Computed values

MgPtAl₂ (space group #63) was studied in r2SCAN, where its field gradient Vzz (Pt) equals 11.4 ×10²¹ V/m² and its field gradient's asymmetry (Pt) equals 0.16. Within r²SCAN+U, CuFe2(AsO4)2(OH)2 (space group P-1) (at 300 K) is found to have a median free path (heat carriers) of 38 nm and a median lifetime (heat carriers) of 11 ps. Br on N's site in Li6NBr3 (space group Ibca) (site 8a at 0 0 0, in the growth that favours it most) was studied in r²SCAN with HSE06 band edges (remark: further charges may be stable), where its formation energy with Fermi level in mid gap equals 0.21 eV. PaSe₄Br₆ (space group #2) was studied in HSE06, where its theoretical band gap equals 1.2 eV. Ge₂B₂O₅ (space group #1) was studied in r2SCAN, where its rms displacement along one axis at 298 K (Ge) equals 0.093 Å, its rms displacement along one axis at 298 K (B) equals 0.085 Å and its rms displacement along one axis at 298 K (O) equals 0.096 Å. szomolnokite (FeSO₄·H₂O) (space group #15) (at 300 K) was studied in r²SCAN+U, where its lattice thermal conductivity within one 100 nm grain (a) equals 3.5 W/(m K), its lattice thermal conductivity within one 100 nm grain (b) equals 2.7 W/(m K) and its lattice thermal conductivity within one 100 nm grain (c) equals 2.7 W/(m K). Within r2SCAN, Rb₂MnSe₂S (space group #2) (remark: With all its spins parallel, the crystal lies 31 meV per spin above this order in r2SCAN+rVV10, which is far less than in the model. So its spins don't follow the model, and none of these values can be relied on) is found to have a slowest magnon speed of 4.6 km/s. CrVSe3 (space group P21/m) was studied in r²SCAN with spin–orbit coupling, where its orbital moments (spins along b, Cr) equals 0.003 μB, its orbital moments (spins along [0.94 0 1], Cr) equals 0.003 μB and its orbital moments (spins along [0.94 0 1], V) equals -0.015 μB. CrMnFeGe (space group #119) was studied in r2SCAN, where its site moments (Cr) equals -3.12 μB, its site moments (Mn) equals 3.46 μB and its site moments (Fe) equals 2.72 μB. Within r2SCAN, a film of W on SiO₂ (remark: a learned potential made the glass) is found to have a unrelaxed work of separation of 1.675 J/m². Within r²SCAN with HSE06 band edges, Pr substituting for Ba (Pr_{Ba}) in BaSi(PO₄)₂ (space group #12) (remark: 4f levels left out) is found to have a transition level above valence band (-2/-3) of 7.35 eV and a transition level below conduction band (-2/-3) of 0.05 eV. Within r2SCAN, CaPt₃Ga₂ (space group #191) is found to have a daylight through a 10 nm film of 28 %.